Simulation summary

4H-CSi (space group P6_3mc, No. 186), magnesium atom occupying a silicon lattice site paired with a beryllium atom occupying a silicon lattice site, hh configuration (hexagonal Si site + hexagonal Si site), total magnetic moment 1 μB for q = -1 and 0 μB for q = -2, metastable configuration for q = -2; r2SCAN (remark: the spin is unsure); ΔQ (-1/-2): 0.65 amu^½ Å; maximum atomic displacement between charge states -1 and -2: 0.06 Å